Calculated properties

Compound	Space group	System	Functional	Remark	Result	experimental value
Mn2CoAu	P4/mmm	-	GGA-PBEsol	not the ground state	density of states within about 0.2 eV of the Fermi energy 0.465 states/eV per atom; ⟨vF⟩ 4.957 10⁵ m/s; degree of spin polarisation around EF -21.40 %; largest on-site spin moment 3.386 μB; Hill shear modulus 61.79 GPa; aggregate Young's modulus Y (VRH) 164.8 GPa	-
Pb2Sn2SeS3	-	sheet	GGA-PBEsol	doubtful	electron affinity χ 2.77 eV	-
(110)-oriented chalcopyrite silver indium selenide surface	I-42d	8.8 Å film	GGA-PBE	-	calculated band gap 1.02 eV	bulk AgInSe2 (chalcopyrite, I-42d): band gap 1.2 eV (direct)
LiHS (lithium hydrosulfide)	Pmc2_1	-	GGA-PBEsol	-	calculated max. energy gap near EF 3.263 eV; calculated occupied-unoccupied gap 3.263 eV	-
CsOs2O6	I4_1/amd	neutral vacancy on the oxygen sublattice, 36-atom cell	r²SCAN	-	density of states within about 0.4 eV of the Fermi energy 0.530 states/eV per atom	-
WMoSe2Te2	P3m1	-	PBE0@PBE	-	calculated max. energy gap near EF 1.788 eV; calculated occupied-unoccupied gap 1.788 eV	-
Ga4As3Sb	R3m	neutral Sb vacancy, 32-atom cell	PBE+rVV10L	-	calculated occupied-unoccupied gap 0.000 eV	-
AuIn2	Fm-3m	palladium atom occupying a gold lattice site, 1 in 8	MACE-MPA-0 (machine-learned potential)	-	energy of substitution -0.54 eV	-